First-principles data

Compound & Space group & System & Method & Remark & Result \\
\hline
Pt & Fm-3m & free-standing 0.73 nm diameter [111] nanowire, 19 atoms per repeat, 300 K, current along the wire & RPBE on rescaled PBEsol geometries & not checked against measurements & ballistic conductance G_b 5.83 G₀; ballistic conductance normalised to cross-sectional area 1.03 ×10¹⁵ S/m²; ratio of ballistic conductance per cross-sectional area to that of the bulk 0.519; conductivity relative to bulk at the same constant relaxation time 0.352; majority-spin ballistic conductance fraction G_maj/(G_maj + G_min) 55 % \\
molybdenum silicide (MoSi2) & I4/mmm & freestanding [110]-oriented nanowire, 0.47 nm in diameter,, 6 atoms per unit cell, composition Mo2Si4, T = 300 K, transport along the wire axis & r2SCAN & not checked against measurements; partly reconstructed from the ideal cut; magnetic here, unlike the bulk, perhaps spuriously; functionals differ widely on its moments; its moments gain little, and may vanish with more k-points; very sensitive to the Fermi level & ballistic conductance G_b 0.796 G₀; ballistic conductance normalised to cross-sectional area 0.348 ×10¹⁵ S/m²; ratio of ballistic conductance per cross-sectional area to that of the bulk 3.09; conductivity relative to bulk at the same constant relaxation time 1.67; proportion of the ballistic conductance G_bal in the spin channel with the higher transmission 50 % \\
Rh & Fm-3m & freestanding [110]-oriented nanowire, 0.44 nm in diameter,, 3-atom repeat unit, axial transport at 300 K & PBEsol on rescaled r2SCAN geometries & not checked against measurements; the relaxation wasn't fully converged & ballistic Landauer conductance at μ − E_F = -0.2 eV 4.64 G₀; ballistic Landauer conductance at μ − E_F = -0.1 eV 3.70 G₀; ballistic Landauer conductance at μ − E_F = +0.1 eV 5.28 G₀; ballistic Landauer conductance at μ − E_F = +0.2 eV 5.51 G₀ \\
Os & P6_3/mmc & freestanding [0001]-oriented nanowire, 1 nm in diameter,, 24-atom repeat unit, axial transport at 300 K & PBEsol + non-self-consistent spin-orbit coupling on rescaled r2SCAN geometries & not checked against measurements; functionals differ widely on its moments & ballistic conductance G_b 9.65 G₀; ballistic conductance normalised to cross-sectional area 0.965 ×10¹⁵ S/m²; ratio of ballistic conductance per cross-sectional area to that of the bulk 0.693; conductivity relative to bulk at the same constant relaxation time 0.248 \\
Ag & Fm-3m & freestanding [111]-oriented nanowire, 0.77 nm in diameter,, 19-atom repeat unit, axial transport at 300 K & PBEsol + non-self-consistent spin-orbit coupling on rescaled r2SCAN geometries & not checked against measurements & ballistic Landauer conductance at μ − E_F = -0.2 eV 5.81 G₀; ballistic Landauer conductance at μ − E_F = -0.1 eV 5.95 G₀; ballistic Landauer conductance at μ − E_F = +0.1 eV 4.60 G₀; ballistic Landauer conductance at μ − E_F = +0.2 eV 4.01 G₀ \\
Ta & Im-3m & freestanding [110]-oriented nanowire, 0.83 nm in diameter,, 14-atom repeat unit, axial transport at 300 K & PBEsol on rescaled r2SCAN geometries & not checked against measurements; functionals differ widely on its moments & ballistic Landauer conductance at μ − E_F = -0.2 eV 5.74 G₀; ballistic Landauer conductance at μ − E_F = -0.1 eV 5.15 G₀; ballistic Landauer conductance at μ − E_F = +0.1 eV 7.06 G₀; ballistic Landauer conductance at μ − E_F = +0.2 eV 6.51 G₀ \\
tungsten carbide (WC) & P-6m2 & freestanding [2-1-10]-oriented nanowire, 1.54 nm in diameter,, 52 atoms per unit cell, composition W26C26, T = 300 K, transport along the wire axis & r2SCAN & not checked against measurements; magnetic here, unlike the bulk, perhaps spuriously; functionals differ widely on its moments; its moments gain little, and may vanish with more k-points; the k-mesh may miscount a channel & ballistic Landauer conductance at μ − E_F = -0.2 eV 11.7 G₀; ballistic Landauer conductance at μ − E_F = -0.1 eV 11.3 G₀; ballistic Landauer conductance at μ − E_F = +0.1 eV 11.4 G₀; ballistic Landauer conductance at μ − E_F = +0.2 eV 11.4 G₀ \\
cobalt silicide (CoSi) & P2_13 & freestanding [110]-oriented nanowire, 0.55 nm in diameter,, 14 atoms per unit cell, composition Co7Si7, T = 300 K, transport along the wire axis & RPBE on rescaled r2SCAN geometries & not checked against measurements; partly reconstructed from the ideal cut & ballistic Landauer conductance at μ − E_F = -0.2 eV 1.50 G₀; ballistic Landauer conductance at μ − E_F = -0.1 eV 1.41 G₀; ballistic Landauer conductance at μ − E_F = +0.1 eV 0.970 G₀; ballistic Landauer conductance at μ − E_F = +0.2 eV 0.508 G₀ \\
Mo & Im-3m & free-standing 1.01 nm diameter [100] nanowire, 16 atoms per repeat, 300 K, current along the wire & PBEsol on rescaled r2SCAN geometries & not checked against measurements & ballistic Landauer conductance at μ − E_F = -0.2 eV 9.98 G₀; ballistic Landauer conductance at μ − E_F = -0.1 eV 13.0 G₀; ballistic Landauer conductance at μ − E_F = +0.1 eV 12.5 G₀; ballistic Landauer conductance at μ − E_F = +0.2 eV 16.1 G₀ \\
rhodium silicide (RhSi) & P2_13 & freestanding [111]-oriented nanowire, 0.75 nm in diameter,, 28 atoms per unit cell, composition Rh14Si14, T = 300 K, transport along the wire axis & r2SCAN & not checked against measurements; partly reconstructed from the ideal cut & ballistic Landauer conductance at μ − E_F = -0.2 eV 1.22 G₀; ballistic Landauer conductance at μ − E_F = -0.1 eV 0.803 G₀; ballistic Landauer conductance at μ − E_F = +0.1 eV 0.766 G₀; ballistic Landauer conductance at μ − E_F = +0.2 eV 0.409 G₀ \\
Au & Fm-3m & freestanding [100]-oriented nanowire, 1.56 nm in diameter,, 45-atom repeat unit, axial transport at 300 K & RPBE on rescaled r2SCAN geometries & not checked against measurements & ballistic conductance G_b 17.8 G₀; ballistic conductance normalised to cross-sectional area 0.694 ×10¹⁵ S/m²; ratio of ballistic conductance per cross-sectional area to that of the bulk 0.827; conductivity relative to bulk at the same constant relaxation time 0.704 \\
Nb & Im-3m & freestanding [110]-oriented nanowire, 0.45 nm in diameter,, 4-atom repeat unit, axial transport at 300 K & RPBE on rescaled r2SCAN geometries & not checked against measurements; the k-mesh may miscount a channel; run without spin, though it may be magnetic & ballistic conductance G_b 5.86 G₀; ballistic conductance normalised to cross-sectional area 2.88 ×10¹⁵ S/m²; ratio of ballistic conductance per cross-sectional area to that of the bulk 1.57; conductivity relative to bulk at the same constant relaxation time 1.42 \\